First-principles data

compound; space group; case; functional; remark; result
ZrVSn; #139; -; r2SCAN+SOC; -; density of states within about 0.2 eV of the Fermi level 0.579 states/eV per atom
PdAlO2; #194; -; DFT-PBEsol; -; "density of states within about 0.2 eV of the Fermi level 0.122 states/eV per atom; shear modulus (Hill average) 99.74 GPa; Young's modulus (Hill average) 257.3 GPa; elastic constant C11 341.9 GPa; elastic constant C12 109.1 GPa; elastic constant C13 85.66 GPa"
SnGeSi; #164; -; vdW-DF3-opt2; -; density of states within about 0.2 eV of the Fermi level 0.038 states/eV per atom
Hf6NiGe2; #189; -; DFT-PBEsol; -; density of states within about 0.2 eV of the Fermi level 0.891 states/eV per atom
Ca2MgPd2; #71; -; mBEEF; -; density of states within about 0.2 eV of the Fermi level 0.402 states/eV per atom
ScHfRuPt; F-43m; on the lattice of ScHfRuCo; DFT (LDA); -; "density of states within about 0.2 eV of the Fermi level 0.670 states/eV per atom; mean Fermi velocity 4.742 10⁵ m/s"
Ti3Co; Immm; +4.5% shear strain between [100] and [001]; r2SCAN-L; -; "density of states within about 0.2 eV of the Fermi level 1.192 states/eV per atom; mean Fermi velocity 2.368 10⁵ m/s; energy relative to the unstrained cell 6.593 meV/atom; shear stress 3.108 GPa"
MgRuGa; Pmmm; +1.6% biaxial strain in the (100) plane; vdW-DF-C09; -; "density of states within about 0.2 eV of the Fermi level 0.670 states/eV per atom; mean Fermi velocity 4.163 10⁵ m/s; energy relative to the unstrained cell 4.466 meV/atom; mean in-plane stress, positive in tension 2.094 GPa"
GeSi8C; #160; -; vdW-DF3-opt2; -; density of states within about 0.2 eV of the Fermi level 0.075 states/eV per atom
Ru2ZnAl3; Cmmm; -; DFT-r2SCAN; -; density of states within about 0.2 eV of the Fermi level 0.326 states/eV per atom
Ge5C3; #8; +2% equibiaxial strain in (001), other strain components zero; optB88-vdW; -; density of states within about 0.2 eV of the Fermi level 0.102 states/eV per atom
Ba3Mn2O5; #71; in the Ba3Cu2O5 lattice; DFT-HSE06; -; "density of states within about 0.2 eV of the Fermi level 0.102 states/eV per atom; spin polarisation near the Fermi level -7.49 %; largest spin moment on one atom 3.483 μB"
Nb3V2Cr; #65; (001) in-plane biaxial strain of +3.6%; rMS-RPBEl; doubtful: it relaxed to a cell whose proportions differ from the given one's by over 8%; "density of states within about 0.2 eV of the Fermi level 1.419 states/eV per atom; energy relative to the unstrained cell 28.15 meV/atom; mean in-plane stress, positive in tension 8.229 GPa"
InSn; P21/m; -; DFT-r2SCAN; -; "density of states within about 0.2 eV of the Fermi level 0.454 states/eV per atom; mean Fermi velocity 11.62 10⁵ m/s; Drude plasma energy (mean over directions) 9.966 eV; resistivity times mean free path, ρλ (mean over directions) 7.316 10⁻¹⁶ Ω m²"
YCo2Ge2; #139; (001) in-plane biaxial strain of -3%; DFT (LDA); -; "density of states within about 0.2 eV of the Fermi level 0.470 states/eV per atom; energy relative to the unstrained cell 21.18 meV/atom; mean in-plane stress, positive in tension -7.990 GPa"
Mo2Si; #140; -; DFT-r2SCAN; -; "density of states within about 0.2 eV of the Fermi level 0.722 states/eV per atom; Drude plasma energy (mean over directions) 4.832 eV; Drude plasma energy (in the basal plane) 4.009 eV; Drude plasma energy (along c) 6.157 eV; resistivity times mean free path, ρλ (mean over directions) 10.03 10⁻¹⁶ Ω m²; resistivity times mean free path, ρλ (in the basal plane) 14.34 10⁻¹⁶ Ω m²"
V2Sn; #139; (100) in-plane biaxial strain of -2%; WC; -; "density of states within about 0.2 eV of the Fermi level 0.677 states/eV per atom; mean Fermi velocity 3.181 10⁵ m/s"
PdAg3; I4/mmm; -; DFT-PBEsol; -; "density of states within about 0.2 eV of the Fermi level 0.285 states/eV per atom; Drude plasma energy (mean over directions) 7.286 eV; Drude plasma energy (in the basal plane) 7.121 eV; Drude plasma energy (along c) 7.605 eV; resistivity times mean free path, ρλ (mean over directions) 10.07 10⁻¹⁶ Ω m²; resistivity times mean free path, ρλ (in the basal plane) 10.42 10⁻¹⁶ Ω m²"
SrPdSn3; #107; -; AM05; -; density of states within about 0.2 eV of the Fermi level 0.340 states/eV per atom
MoPd3; #166; shear strain of +6.75% between the [1-100] and [11-20] directions; DFT-HSE06; -; "density of states within about 0.2 eV of the Fermi level 0.676 states/eV per atom; mean Fermi velocity 5.791 10⁵ m/s; energy relative to the unstrained cell 9.036 meV/atom; shear stress 2.899 GPa"
tantalum phosphide (TaP); #63; -; DFT-r2SCAN; -; "density of states within about 0.2 eV of the Fermi level 0.393 states/eV per atom; mean Fermi velocity 5.568 10⁵ m/s"
rock-salt GaTe; Fm-3m; +0.75% biaxial strain in the (001) plane; DFT (LDA); -; "density of states within about 0.2 eV of the Fermi level 0.388 states/eV per atom; mean Fermi velocity 11.71 10⁵ m/s; energy relative to the unstrained cell 0.827 meV/atom; mean in-plane stress, positive in tension 0.785 GPa"
AlBNP; #25; -; DFT-HSE06; -; density of states within about 0.2 eV of the Fermi level 0.142 states/eV per atom
Mg2AuAg; P4/mmm; -; DFT (LDA); -; "density of states within about 0.2 eV of the Fermi level 0.270 states/eV per atom; mean Fermi velocity 12.08 10⁵ m/s"